DFT results

Cd1 S1 Se1 Zn1 (space group P3m1, No. 156), at a pressure of 2 GPa / Stillinger-Weber (force field) / softest optical mode frequency at q = 0 (negative if unstable) 57.54 cm^-1
O2 Sn1 (space group P4_2/nmc, No. 137), at a pressure of 2 GPa / PBE / softest optical mode frequency at q = 0 (negative if unstable) 11.49 cm^-1
TiPtSi (space group Pnma), +2% biaxial strain in the (010) plane / PET-MAD-S 1.6 (machine-learned potential) / softest optical mode frequency at q = 0 (negative if unstable) 71.30 cm^-1
t-Te, +1.2% [0001] uniaxial strain / PBE / softest optical mode frequency at q = 0 (negative if unstable) 80.08 cm^-1
Hg1 Mn3 S1 Se1 Te2 (space group P3m1, No. 156) / MACE-MPA-0 (machine-learned potential) / softest optical mode frequency at q = 0 (negative if unstable) 23.96 cm^-1
cubic K2SiF6 (space group Fm-3m), -1.5% uniaxial strain along [111] / PBEsol / softest optical mode frequency at q = 0 (negative if unstable) 36.71 cm^-1 / direction-averaged optical dielectric constant 1.923 / static refractive index n(0) averaged over directions 1.387 / birefringence (n_e − n_o) 0.001 [measured: unstrained K2SiF6 (hieratite, Fm-3m): refractive index 1.34 (at 589 nm)]
Al3 In3 N8 Sc2 (space group Cmm2, No. 35) / PBE / softest optical mode frequency at q = 0 (negative if unstable) 97.04 cm^-1 / direction-averaged optical dielectric constant 6.388 / static refractive index n(0) averaged over directions 2.527
PdSiC (space group F-43m) / PET-OMat-S (machine-learned potential) / softest optical mode frequency at q = 0 (negative if unstable) 90.18 cm^-1
P2 S1 Zn4 (space group P4/mmm, No. 123) / PBE+D3 / softest optical mode frequency at q = 0 (negative if unstable) -173.2 cm^-1
AgCuBr2 (space group P-4m2) / vdW-DF-cx / softest optical mode frequency at q = 0 (negative if unstable) -36.06 cm^-1
SiO2 (space group P6222), +2.4% biaxial strain in the (0001) plane, other dimensions held / PBE / softest optical mode frequency at q = 0 (negative if unstable) 94.59 cm^-1 / direction-averaged optical dielectric constant 2.350 [measured: unstrained SiO2 (amorphous): electronic permittivity 2.25]
hexagonal diamond Si, under biaxial strain of -2.25% in the (0001) plane / SCC-DFTB (tight binding) / softest optical mode frequency at q = 0 (negative if unstable) 123.8 cm^-1
N2 Nb1 Ta1 (space group Pmma, No. 51) / PET-OMat-S (machine-learned potential) / softest optical mode frequency at q = 0 (negative if unstable) 137.0 cm^-1
O2 Sn1 Zn1 (space group P2_1/m, No. 11) / PBE+D3(BJ) / softest optical mode frequency at q = 0 (negative if unstable) 64.58 cm^-1
RhNi2AgAl4 (space group P4/mmm) / PET-OMat-S (machine-learned potential) / softest optical mode frequency at q = 0 (negative if unstable) 92.40 cm^-1
Cd1 Te2 Zn1 (space group P3m1, No. 156), at a pressure of 1.5 GPa / PBE / softest optical mode frequency at q = 0 (negative if unstable) 49.59 cm^-1
Nb1 Si2 V1 (space group Pmmm, No. 47) / PET-MAD-S 1.6 (machine-learned potential) / softest optical mode frequency at q = 0 (negative if unstable) -163.2 cm^-1
Ag3 In1 (space group P-3m1, No. 164), under biaxial strain of -1.2% in the (0001) plane / r2SCAN / softest optical mode frequency at q = 0 (negative if unstable) 44.14 cm^-1
ZnGePAs (space group R3m) / PET-OMat-S (machine-learned potential) / softest optical mode frequency at q = 0 (negative if unstable) 56.69 cm^-1
Li2PbHfSe4 (space group Pmm2) / PET-OMat-S (machine-learned potential) / softest optical mode frequency at q = 0 (negative if unstable) -44.07 cm^-1
Bi2 Ge1 Te4, ultrathin sheet / WC / softest optical mode frequency at q = 0 (negative if unstable) 29.11 cm^-1
Al1 Pd3 (space group Pm-3m, No. 221) / r2SCAN / softest optical mode frequency at q = 0 (negative if unstable) 123.1 cm^-1
K2 Nb1 O6 Ta1 (space group Pmm2, No. 25) / PBEsol / softest optical mode frequency at q = 0 (negative if unstable) -125.9 cm^-1 / direction-averaged optical dielectric constant 5.716 / static refractive index n(0) averaged over directions 2.391 [measured: KTa0.5Nb0.5O3 (alloy): refractive index 2.275 (film, at 488 nm)]
BaAlSiH (space group P3m1), +0.5% biaxial strain in the (0001) plane / PBE / softest optical mode frequency at q = 0 (negative if unstable) 136.3 cm^-1
CuAu-type InGaAs2, +3% [110] uniaxial strain / PBEsol / softest optical mode frequency at q = 0 (negative if unstable) 57.79 cm^-1
Si3CO8 (space group C2) / SevenNet-0 (machine-learned potential) / softest optical mode frequency at q = 0 (negative if unstable) 49.92 cm^-1
hexagonal-diamond Ge, under biaxial strain of +2.4% in the (0001) plane / r2SCAN / softest optical mode frequency at q = 0 (negative if unstable) 59.02 cm^-1
N2 O1 Zr2 (space group I4/mmm, No. 139) / LDA / softest optical mode frequency at q = 0 (negative if unstable) 160.9 cm^-1
Ag3 O9 Sb2 Ta1 (space group P-3m1, No. 164) / MACE-MPA-0+D3(BJ) (machine-learned potential) / softest optical mode frequency at q = 0 (negative if unstable) -133.1 cm^-1
tetragonal LaOF (space group P4/nmm, No. 129) / PBEsol / softest optical mode frequency at q = 0 (negative if unstable) 125.5 cm^-1 / direction-averaged optical dielectric constant 3.640 / static refractive index n(0) averaged over directions 1.908 / birefringence (n_e − n_o) -0.114
Pt2CuAl6 (space group I4/mmm), +1.5% biaxial strain in the (001) plane / EAM (force field) / softest optical mode frequency at q = 0 (negative if unstable) -43.24 cm^-1
Mg1 O2 Zn1 (space group R3m, No. 160) / WC / softest optical mode frequency at q = 0 (negative if unstable) 112.8 cm^-1